Within DFT-PBE, a neutral P-on-Ga antisite defect in As<sub>2</sub>GaIn<sub>2</sub>P (P3m1) (calculated in a cell of 24 atoms) is found to have an avg. 1NN radial relaxation around the defect (+ outward, − inward) of -0.035 Å and a max. displacement of host atoms of 0.175 Å.
A neutral Rh vacancy defect (site 1 of 2) in B<sub>6</sub>PtRh<sub>5</sub> (R32) (calculated in a cell of 24 atoms) was studied in DFT-PBEsol, where its avg. 1NN radial relaxation around the defect (+ outward, − inward) equals 0.044 Å and its max. displacement of host atoms equals 0.101 Å.
Within DFT-PBEsol, a neutral Ge-on-Si antisite defect in Ge<sub>6</sub>SiSn (P3m1) (calculated in a cell of 32 atoms) is found to have an avg. 1NN radial relaxation around the defect (+ outward, − inward) of 0.033 Å and a max. displacement of host atoms of 0.036 Å.
A neutral Ge vacancy defect (5-fold site) in Ge<sub>3</sub>LaRh (Fmm2) (+1.2% biaxial strain in the (110) plane of the ordered structure, 25-atom supercell) was studied in DFT-PBEsol, where its avg. 1NN radial relaxation around the defect (+ outward, − inward) equals 0.032 Å and its max. displacement of host atoms equals 0.102 Å.
A neutral Sb-on-Pt antisite defect in pyrite-type PtSb<sub>2</sub> (Pa-3) (calculated in a cell of 48 atoms) was studied in DFT (r2SCAN), where its avg. 1NN radial relaxation around the defect (+ outward, − inward) equals 0.204 Å and its max. displacement of host atoms equals 0.206 Å.
Within DFT-PBE, a neutral C-on-N antisite defect (site 4 of 4) in CHf<sub>4</sub>N<sub>4</sub>Ti (Cm) (calculated in a cell of 30 atoms) is found to have an avg. 1NN radial relaxation around the defect (+ outward, − inward) of -0.023 Å and a max. displacement of host atoms of 0.032 Å.
Within DFT-PBE, a neutral O vacancy (next to 5 Mg and 1 Zn) in Mg5ZnO6 (C2/m) (36-atom cell) is found to have an avg. 1NN radial relaxation around the defect (+ outward, − inward) of -0.025 Å and a max. displacement of host atoms of 0.480 Å.
Within DFT-PBEsol, a neutral Sn-on-Zn antisite defect in Li<sub>2</sub>Pd<sub>4</sub>SnZn (R-3m) (calculated in a cell of 32 atoms) is found to have an avg. 1NN radial relaxation around the defect (+ outward, − inward) of 0.060 Å and a max. displacement of host atoms of 0.076 Å.
A neutral Zn vacancy defect (site 1 of 4) in CdMgO<sub>6</sub>Zn<sub>4</sub> (P3m1) (calculated in a cell of 36 atoms) was studied in DFT-PBEsol, where its avg. 1NN radial relaxation around the defect (+ outward, − inward) equals 0.372 Å and its max. displacement of host atoms equals 0.415 Å.
Within DFT-PBE, a neutral N vacancy (next to 1 Al and 3 Ga) in GaAlNP (P3m1) (36-atom cell) is found to have an avg. 1NN radial relaxation around the defect (+ outward, − inward) of 0.056 Å and a max. displacement of host atoms of 0.122 Å.
Within DFT (r2SCAN), a neutral Hf vacancy defect in HfN<sub>4</sub>Zr<sub>3</sub> (Imm2) (calculated in a cell of 32 atoms) is found to have an avg. 1NN radial relaxation around the defect (+ outward, − inward) of 0.120 Å and a max. displacement of host atoms of 0.124 Å.
A neutral Sn-on-Se antisite defect (site 2 of 3) in HfSSe<sub>3</sub>Sn (P3m1) (calculated in a cell of 24 atoms) was studied in PBE+D3(BJ), where its avg. 1NN radial relaxation around the defect (+ outward, − inward) equals 0.039 Å and its max. displacement of host atoms equals 0.163 Å.
Within DFT (r2SCAN), a neutral W vacancy defect (site 2 of 2) in C<sub>5</sub>Hf<sub>3</sub>W<sub>3</sub> (Cm) (calculated in a cell of 33 atoms) is found to have an avg. 1NN radial relaxation around the defect (+ outward, − inward) of 0.046 Å and a max. displacement of host atoms of 0.129 Å.
Within DFT-PBEsol, a neutral In-on-Ga antisite in In3GaP4 (P1) (32-atom cell) is found to have an avg. 1NN radial relaxation around the defect (+ outward, − inward) of 0.144 Å and a max. displacement of host atoms of 0.148 Å.
A neutral Cs vacancy defect in rock-salt BrCs (Fm-3m) (calculated in a cell of 32 atoms) was studied in DFT-PBEsol, where its avg. 1NN radial relaxation around the defect (+ outward, − inward) equals 0.155 Å and its max. displacement of host atoms equals 0.155 Å.
Within DFT-PBE, a neutral Nb-on-Mo antisite defect in MoNb (Cmmm) (calculated in a cell of 32 atoms) is found to have an avg. 1NN radial relaxation around the defect (+ outward, − inward) of 0.026 Å and a max. displacement of host atoms of 0.031 Å.
Within PBE+D3(BJ), a neutral Se vacancy defect (site 5 of 7) in Mo<sub>4</sub>Se<sub>7</sub>Te (P3m1) (calculated in a cell of 36 atoms) is found to have an avg. 1NN radial relaxation around the defect (+ outward, − inward) of 0.027 Å and a max. displacement of host atoms of 0.101 Å.
Within DFT (r2SCAN), a neutral O vacancy defect (site 2 of 3) in O<sub>8</sub>Si<sub>3</sub>Sn (Immm) (calculated in a cell of 36 atoms) is found to have an avg. 1NN radial relaxation around the defect (+ outward, − inward) of -0.177 Å and a max. displacement of host atoms of 0.810 Å.
Within rVV10, a neutral Sn-on-S antisite defect in alpha-SSn (Pnma) (calculated in a cell of 32 atoms) is found to have an avg. 1NN radial relaxation around the defect (+ outward, − inward) of 0.186 Å and a max. displacement of host atoms of 0.329 Å.
Within DFT-PBE, a neutral Pt vacancy defect in PtW (P4/mmm) (calculated in a cell of 32 atoms) is found to have an avg. 1NN radial relaxation around the defect (+ outward, − inward) of -0.057 Å and a max. displacement of host atoms of 0.069 Å.
Within DFT (r2SCAN), a neutral Cd vacancy defect in cubic CdF<sub>3</sub>Rb (Pm-3m) (calculated in a cell of 40 atoms) is found to have an avg. 1NN radial relaxation around the defect (+ outward, − inward) of 0.125 Å and a max. displacement of host atoms of 0.256 Å.
Within PBE+D3(BJ), a neutral S vacancy (next to 3 V) in WVS4 (Amm2) (under -3% of biaxial strain in the (10-10) plane, 24-atom cell) is found to have an avg. 1NN radial relaxation around the defect (+ outward, − inward) of 0.170 Å and a max. displacement of host atoms of 0.468 Å.
A neutral Sn-on-Ge antisite defect (site 2 of 4) in Ge<sub>4</sub>SeSnTe<sub>4</sub> (Cm) (calculated in a cell of 30 atoms) was studied in r²SCAN+rVV10, where its avg. 1NN radial relaxation around the defect (+ outward, − inward) equals 0.112 Å and its max. displacement of host atoms equals 0.116 Å.
A neutral Ga vacancy defect (next to 1 As, 1 P and 2 Sb) in As<sub>2</sub>Ga<sub>7</sub>P<sub>4</sub>Sb (P1) (calculated in a cell of 28 atoms) was studied in DFT-PBEsol, where its avg. 1NN radial relaxation around the defect (+ outward, − inward) equals -0.361 Å and its max. displacement of host atoms equals 0.636 Å.
A neutral Al-on-P antisite defect (next to 1 Al and 3 In) in Al<sub>2</sub>InP<sub>3</sub> (P3m1) (calculated in a cell of 24 atoms) was studied in DFT-PBE, where its avg. 1NN radial relaxation around the defect (+ outward, − inward) equals 0.104 Å and its max. displacement of host atoms equals 0.282 Å.
A neutral P vacancy defect (site 8 of 8) in AlGa<sub>4</sub>In<sub>3</sub>P<sub>8</sub> (Pm) (calculated in a cell of 32 atoms) was studied in DFT-PBE, where its avg. 1NN radial relaxation around the defect (+ outward, − inward) equals -0.104 Å and its max. displacement of host atoms equals 0.602 Å.
Within DFT-PBEsol, a neutral Si vacancy defect in LaSi<sub>2</sub>Zn<sub>3</sub> (P6/mmm) (calculated in a cell of 36 atoms) is found to have an avg. 1NN radial relaxation around the defect (+ outward, − inward) of -0.054 Å and a max. displacement of host atoms of 0.142 Å.
Within DFT-PBE, a neutral Al vacancy defect (site 1 of 3) in AlInN<sub>2</sub> (P3m1) (calculated in a cell of 36 atoms) is found to have an avg. 1NN radial relaxation around the defect (+ outward, − inward) of 0.419 Å and a max. displacement of host atoms of 0.463 Å.
Within DFT-PBEsol, a neutral Pt vacancy defect in PtSi<sub>2</sub>Zr (Pmc2<sub>1</sub>) (calculated in a cell of 32 atoms) is found to have an avg. 1NN radial relaxation around the defect (+ outward, − inward) of -0.051 Å and a max. displacement of host atoms of 0.145 Å.
A neutral Al-on-P antisite defect (site 3 of 3) in AlAs<sub>3</sub>Ga<sub>5</sub>P<sub>3</sub> (P1) (calculated in a cell of 36 atoms) was studied in DFT-PBEsol, where its avg. 1NN radial relaxation around the defect (+ outward, − inward) equals 0.085 Å and its max. displacement of host atoms equals 0.134 Å.
A neutral Ge vacancy (site 1 of 2) in Ge2SiN4 (Cc) (28-atom cell) was studied in DFT-PBE, where its avg. 1NN radial relaxation around the defect (+ outward, − inward) equals -0.006 Å and its max. displacement of host atoms equals 0.108 Å.
A neutral N vacancy (site 1 of 3) in Ti4NbN5 (R-3m) (40-atom cell) was studied in DFT-PBEsol, where its avg. 1NN radial relaxation around the defect (+ outward, − inward) equals 0.030 Å and its max. displacement of host atoms equals 0.054 Å.